crystal; space group; functional; result
La8NiRh5; I-4, #82; r2SCAN meta-GGA; "5d orbital population per La atom (occupied states) 2.1; barycentre of the filled part of the La 5d band referenced to the Fermi energy -2.02 eV; 4f orbital population per La atom (occupied states) 0.2; barycentre of the filled part of the La 4f band referenced to the Fermi energy -1.86 eV; 3d orbital population per Ni atom (occupied states) 8.9; barycentre of the filled part of the Ni 3d band referenced to the Fermi energy -1.69 eV"
Sc2SbS; R-3m; r2SCAN meta-GGA; "3p orbital population per S atom (occupied states) 4.8; barycentre of the filled part of the S 3p band referenced to the Fermi energy -5.44 eV"